Simulation summary

r²SCAN+rVV10 predicts that SiMe2(NMe2)2 adsorbed on bare Ru(0001) (coverage 0.99 per nm², intact) has a net Bader charge on the adsorbate of 0.05 e and a work function change on adsorption of -2.09 eV.
rev-vdW-DF2 predicts that CH3CNC(CH2)CH2 adsorbed on Al-terminated θ-CuAl2(001) has a net Bader charge on the adsorbate of -2.82 e, a work function change on adsorption (one adsorbate per 1.46 nm²) of -0.13 eV and a highest harmonic wavenumber of the adsorbate of 3071 cm-1.
r²SCAN+rVV10 gives H$_2$ on amorphous Al$_2$O$_3$ with 7.2 OH/nm² (coverage 0.90 per nm², intact) (remark: one small patch, and a learned potential made the glass; the surface is metastable, as it has a lower form) a net Bader charge on the adsorbate of -0.01 e and a vacuum level shift on adsorption of -0.03 eV.
r²SCAN+rVV10 predicts that W(NtBu)2(NMe2)2 adsorbed on Si(100)-(2×1), with one H on each dimer atom (coverage 0.42 per nm², intact) has a net Bader charge on the adsorbate of -0.01 e and a vacuum level shift on adsorption of -0.03 eV.
rev-vdW-DF2 gives Ir(C$_2$H$_4$)(CO)$_3$ on the mixed aluminum/iridium-terminated IrAl (110) surface a net Bader charge on the adsorbate of -1.06 e, a work function change on adsorption (one adsorbate per 1.02 nm²) of 0.03 eV and a highest harmonic wavenumber of the adsorbate of 3138 cm-1.
rev-vdW-DF2 gives the cyclic fragment cyclo[C(CH$_2$CH$_3$)CH$_2$CH$_2$CH$_2$CH$_2$] on the Si-terminated IrSi(011) slab (cell axes b < a < c) a net Bader charge on the adsorbate of -0.58 e, a work function change on adsorption (one adsorbate per 1.57 nm²) of -0.32 eV and a highest harmonic wavenumber of the adsorbate of 3008 cm-1.
r²SCAN+rVV10 predicts that GaEt3 adsorbed on β-Si3N4(0001) with 6.0 OH and 6.0 NH per nm² (coverage 0.67 per nm², intact) (remark: the surface is metastable, as it has a lower form) has a net Bader charge on the adsorbate of -0.01 e and a vacuum level shift on adsorption of -0.01 eV.
rev-vdW-DF2 predicts that MoCl5 adsorbed on Mo(110) precovered with 10.7 O per nm² (1.12 nm² cell) (remark: the layer rearranges into a higher form than its reference, and a lower one may exist; it may split as it lands; the layer has a lower arrangement that the search missed) has a net Bader charge on the adsorbate of -0.60 e, a work function change on adsorption of 0.43 eV and a highest harmonic wavenumber of the adsorbate of 367 cm-1.
rev-vdW-DF2 predicts that CNH adsorbed on Si-terminated tetragonal MoSi2(112) has a net Bader charge on the adsorbate of -2.08 e, a work function change on adsorption (one adsorbate per 1.24 nm²) of -0.23 eV and a highest harmonic wavenumber of the adsorbate of 3344 cm-1.
r²SCAN+rVV10 predicts that ZrCl$_4$ on clean Si$_{0.5}$Ge$_{0.5}$(100)-p(2×2) with buckled dimers (coverage 0.82 per nm², intact) (remark: one random arrangement of the alloy) has a net Bader charge on the adsorbate of -0.38 e and a vacuum level shift on adsorption of 0.35 eV.
r²SCAN+rVV10 predicts that O$_3$ on a GaN(0001) slab with OH on three out of four top Ga atoms and H$_2$O on the others (coverage 0.95 per nm², intact) (remark: the slab has an unscreened polarization field; the surface is metastable, as it has a lower form) has a net Bader charge on the adsorbate of -0.05 e and a vacuum level shift on adsorption of -0.08 eV.
r²SCAN+rVV10 predicts that TiCl$_4$ adsorbed on a bare RuO$_2$(110) slab (coverage 0.85 per nm², intact) (remark: the slab's magnetism is unchecked; the slab's magnetism is probably much exaggerated; at best metastable, as a reacted form is lower in r2SCAN+rVV10) has a net Bader charge on the adsorbate of -0.02 e, a work function change on adsorption of -0.37 eV and a magnitude of the adsorbate's Hirshfeld spin moment of 0.20 μB.